According to r2SCAN molecular dynamics, one impact of a neutral 50 eV Ar atom on (0001) surface of α-quartz SiO₂ with 9.7 geminal silanols per nm², after 9.7 OH/nm² have been substituted by Cl (normal incidence at 0 K, aimed 0.1 Å off the highest Si, the path missing an Cl 1.5 Å above the top by 1.31 Å and a top-level Si by 0.10 Å) (remark: not checked against measurements; one trajectory, not a mean) has a number of original slab bonds still broken between the remaining atoms after relaxation of 4 and a number of new bonds in the slab between the atoms that remain, after relaxing of 6. At the rev-vdW-DF2 level, cyclo[CCH₂CH₂CHCHCH₂CH₂CH] adsorbed on Ir (111) pre-dosed with 3.9 N per nm² (A = 1.03 nm²) (remark: this method missed its lab check on clean surfaces; the layer rearranges into a higher form than its reference, and a lower one may exist) shows a formation energy w.r.t. CH₄(g) + H₂(g) of 6.77 eV and a shift in adsorption energy vs. the clean surface (positive if weaker) of 0.59 eV. According to r2SCAN+rVV10, a 6-atom Co cluster on bare RuAl(110) (lowest form found, unreacted with the surface) (remark: this method missed its lab check; the program warned about an electronic state; the slab's magnetism may be an artefact; a cluster changed between flat and heaped in this method) has a per-atom dissociation energy of the supported cluster into isolated adatoms of 0.37 eV, a binding energy of one atom to the rest of the adsorbed cluster, relative to an isolated adatom (positive if bound) of 0.62 eV, an E_bind per atom, free-atom reference (positive = stable) of 4.38 eV and an energy to split into supported clusters of 3 and 3 atoms of 1.36 eV. At the r2SCAN+rVV10 level, wz-AlN containing Mg and Hf at overall cation-site fractions of 25% and 25%, with the dopants filling consecutive (0001) cation layers in turn (mechanically free, Al₂₄Mg₁₂Hf₁₂N₄₈ cell, homogeneous polarity inversion along the layered hexagonal pathway) shows an average anion displacement relative to the cations of 1.243 Å and an effective anion charge averaged over the switching path of -2.88 e. According to hybrid DFT (HSE06), an interstitial hydrogen atom (Hᵢ) in zincblende gallium(III) phosphide in F-43m (overall spin moment 0 μB when the defect charge is +1, 1 μB when it is 0, metastable arrangement when it is +1) (remark: one charge is never the lowest (negative U); such values missed their lab check) has a PL band width W(0 K) for electron capture by the +1 state of 0.19 eV and an emission linewidth at 0 K for hole capture by the 0 charge state of 0.19 eV. According to HSE06 on r2SCAN geometries, bulk BP (F-43m) in which Ge substitutes for 3.12% of the P (N_Ge = 1.3×10²¹ cm⁻³) (periodic charge-neutral doping, pristine r2SCAN lattice constants, SOC not included) (remark: this method missed its lab check) has a hole optical mass of 0.425 m₀ and an unscreened plasma frequency of 2.08 eV. According to r2SCAN on r2SCAN+rVV10 geometries, a surface Zn atom (bonded to 4 O; 1.3 Å below the adsorbate-free surface's top heavy atom; one of 2 alike) beside the adsorbed product of the step O-ZnMe* + H2O → O-Zn(OH)* + CH4 (earlier: ZnMe2 binds at O-H and loses Me as CH4) on hydroxylated wurtzite ZnO(0001), with 5.6 bridging OH per nm² (coverage 0.92 per nm²) (remark: the slab has an unscreened polarization field; the product may have lower forms) has a ground-state Bader charge of Zn of 1.25 e, a final-state Bader charge of Zn, including the core-hole charge of 1.81 e and a range of initial-state Zn 2p3/2 core-level shifts among like atoms (max − min) of 0.08 eV. According to r2SCAN+rVV10, a rearranged surface-fluorinated m-HfO₂(-111) slab bearing F, with HF adsorbed at an areal density of 6.1 nm⁻² (cell area 1.31 nm²) (remark: a rebuilt layer, which a real surface needn't reach; from a provisional projection) has an average H–O ICOHP of added H bonded to 1 O of -8.61 eV and an average H–O ICOBI of added H atoms coordinated to 1 O of 0.67. According to r2SCAN+rVV10, HCl/IrO₂(110), clean surface (coverage 0.83 per nm², reacted: split into Cl (on Ir) and H (on O), 1 Cl-H bond opened) (remark: the thin slab distorts) has a change in nonlocal dispersion energy on adsorption of -0.20 eV. At the RPBE on rescaled r2SCAN geometries level, decohesion at a (0001) layer of copper atoms substituting for ruthenium in ruthenium metal in P6₃/mmc (7.9 Cu atoms/nm² (1 per 2 primitive surface cells), charge-neutral supercell, cleaved between atomic layers 2.13 Å apart) (remark: the same calculation in r2SCAN missed its lab check; may be of another magnetic state) shows a change in relaxed work of separation per Cu atom (bulk-to-surface segregation energy, negative if embrittling) of -0.78 eV and a relative change in relaxed cleavage energy compared with the pristine crystal of -19.9 %. At the DFT (r2SCAN) level, a Zn atom (bonded to 4 O; 3.69 Å from the defect) at interstitial H (charge +1; as a hydroxyl; nearest metals Ga at 2.3 Å, Zn at 2.4 Å, Zn at 2.5 Å, Ga at 2.7 Å and Ga at 2.8 Å) in gallium zinc oxide (amorphous, 1 Ga per 1 Zn) (remark: such values missed their lab check; a learned potential made the glass) shows a ⁶⁷Zn quadrupolar coupling constant C_Q of 29.3 MHz and a η_Q of 0.70. According to r2SCAN with a full core hole, an O atom (neighbours Ga at 1.84 Å (which has 5 O), Ga at 1.87 Å (5 O), In at 2.09 Å (4 O)) in low-density a-InGaZnO₄ model with ρ = 4.75 g·cm⁻³ (no defects, quench #7, broadening = 1 eV, energy calibrated to expt. ZnO peak) (remark: such values missed their lab check; a learned potential made the glass) has an O K-edge absorption onset at a cross section of 0.25 Mb of 532.17 eV, an intensity-weighted mean energy of the O K-edge absorption (528–548 eV) of 539.13 eV, a photon energy of the 1st of 3 absorption maxima at the oxygen K edge of 534.9 eV, a hν at the 2nd of 3 O K-edge absorption maxima of 540.1 eV and an O K-edge XANES peak position (peak 3 of 3) of 545.2 eV.